DFT results

* MnHfBr6 (space group R-3): DFT-PBEsol (remark: doubtful) conduction-band effective mass 1.04 m0
* Hf2SnSiO8 (space group I-4m2): DFT-PBEsol conduction-band effective mass 0.54 m0
* BaSrAsBr (space group R3m): DFT-PBEsol conduction-band effective mass 0.58 m0
* ScSbO4 (space group Cmmm): DFT-r2SCAN conduction-band effective mass 0.36 m0
* Hf2SnS4Se2 (space group Cm): r²SCAN+D3(BJ) conduction-band effective mass 0.50 m0
* InAl6P7 (space group R3m): DFT-PBEsol conduction-band effective mass 0.33 m0
* Zn2CdC3N6 (space group C2/m): MS-B86bl (remark: doubtful) conduction-band effective mass 0.62 m0
* Ca4H6BrCl (space group C2/m): DFT (LDA) (remark: doubtful) conduction-band effective mass 0.72 m0
* Hg2Cd2S3Te (space group R3m): HISS (remark: doubtful: the gap is so narrow that the bands may be inverted) conduction-band effective mass 0.07 m0
* LiTlGeF6 (space group P312): r²SCAN+SOC conduction-band effective mass 1.05 m0
* YAl3O6 (space group R-3): DFT-PBEsol conduction-band effective mass 0.42 m0
* CuAs3O8 (space group C2/m): HSE12s (remark: doubtful: it relaxed to a cell whose proportions differ from the given one's by over 8%) conduction-band effective mass 0.52 m0
* Rb2AuCl (space group R-3m): TPSS conduction-band effective mass 0.48 m0
* Ag3Sb11 (space group Cm): DFT (LDA) conduction-band effective mass 0.28 m0
* KAg3SnSe4 (space group P-43m): PBEsol+SOC conduction-band effective mass 0.20 m0
* CsHgInI6 (space group P312): MS-B86bl conduction-band effective mass 0.62 m0
* Pt3S5O (space group R3): rVV10 (remark: doubtful) conduction-band effective mass 0.36 m0
* Au2CdHfSe2Te2 (space group Fmm2): r²SCAN+D3(BJ) conduction-band effective mass 0.51 m0
* Ba2PSbO6 (space group Fm-3m): DFT-HSE06 conduction-band effective mass 0.38 m0
* Fr2Rb6TeSe3 (space group Fmm2): DFT-PBEsol conduction-band effective mass 0.29 m0
* CaGeF6 (space group Fm-3m): vdW-DF2 conduction-band effective mass 0.74 m0
* AuZn2AlTe4 (space group I-42m): DFT-r2SCAN conduction-band effective mass 0.10 m0
* CsInO2 (space group R-3m): TASK conduction-band effective mass 0.35 m0
* YScAl2O6 (space group R-3): TASK conduction-band effective mass 2.11 m0